First-principles data

[r2SCAN+U and HSE06] yttrium iron garnet (YIG): optical permittivity ε_opt = 4.60, ionic dielectric constant = 11.3, optical refractive index = 2.15, double refraction = 0.000, normal-incidence reflectivity from ε∞ = 0.133, electronic polarizability volume = 31.0 Å³ per formula unit [measured: electronic permittivity = 4.84 (garnet), refractive index = 2.22 (single crystal, at 1153 nm)]
[HSE06 hybrid DFT] ZnNiAlO4 (C2/c): optical permittivity ε_opt = 4.56, optical refractive index = 2.14, double refraction = 0.223, normal-incidence reflectivity from ε∞ = 0.131, electronic polarizability volume = 8.72 Å³ per formula unit
[r2SCAN meta-GGA] α-bismuth niobate: optical permittivity ε_opt = 5.55, optical refractive index = 2.36, double refraction = 0.081, normal-incidence reflectivity from ε∞ = 0.163, electronic polarizability volume = 12.1 Å³ per formula unit, wavenumber of the highest-lying longitudinal polar phonon = 789 cm⁻¹
[r2SCAN meta-GGA] YScSi4CN6 (P63mc) (remark: has imaginary modes): optical permittivity ε_opt = 5.63, optical refractive index = 2.37, double refraction = 0.071, normal-incidence reflectivity from ε∞ = 0.166, electronic polarizability volume = 21.2 Å³ per formula unit, wavenumber of the highest-lying longitudinal polar phonon = 1009 cm⁻¹
[r2SCAN+U and HSE06] Zn2MnV3O8 (C2/m) (remark: has imaginary modes): optical permittivity ε_opt = 4.65, optical refractive index = 2.16, double refraction = 0.116, normal-incidence reflectivity from ε∞ = 0.134, electronic polarizability volume = 19.6 Å³ per formula unit, wavenumber of the highest-lying longitudinal polar phonon = 718 cm⁻¹
[r2SCAN+U and PBEsol+U] cobalt monogermanide (CoGe) (Pnma): optical permittivity ε_opt = 31.6, ionic dielectric constant = 13.1, optical refractive index = 5.62, double refraction = 0.774, normal-incidence reflectivity from ε∞ = 0.487, electronic polarizability volume = 5.96 Å³ per formula unit
[r2SCAN meta-GGA] RbSc3F10 (Pmma) (remark: has imaginary modes): optical permittivity ε_opt = 2.34, optical refractive index = 1.53, double refraction = 0.034, normal-incidence reflectivity from ε∞ = 0.044, electronic polarizability volume = 14.6 Å³ per formula unit, wavenumber of the highest-lying longitudinal polar phonon = 649 cm⁻¹
[r2SCAN meta-GGA] CaY2SnO6 (R3): optical permittivity ε_opt = 3.76, ionic dielectric constant = 8.89, optical refractive index = 1.94, double refraction = 0.051, normal-incidence reflectivity from ε∞ = 0.102, electronic polarizability volume = 15.9 Å³ per formula unit
[HSE06 hybrid DFT] MgSnAsP (Cc): optical permittivity ε_opt = 8.48, optical refractive index = 2.91, double refraction = 0.102, normal-incidence reflectivity from ε∞ = 0.239, electronic polarizability volume = 17.7 Å³ per formula unit
[HSE06 hybrid DFT] Ba2Y2O5 (P4/mmm): optical permittivity ε_opt = 3.71, optical refractive index = 1.93, double refraction = 0.016, normal-incidence reflectivity from ε∞ = 0.100, electronic polarizability volume = 18.4 Å³ per formula unit
[HSE06 hybrid DFT] AuRh(SO4)2 (C2/m): optical permittivity ε_opt = 3.39, optical refractive index = 1.84, double refraction = 0.149, normal-incidence reflectivity from ε∞ = 0.088, electronic polarizability volume = 17.7 Å³ per formula unit
[HSE06 hybrid DFT] ytterbium ruthenate (Yb2Ru2O7) (Fd-3m): optical permittivity ε_opt = 6.20, optical refractive index = 2.49, double refraction = 0.000, normal-incidence reflectivity from ε∞ = 0.182, electronic polarizability volume = 19.4 Å³ per formula unit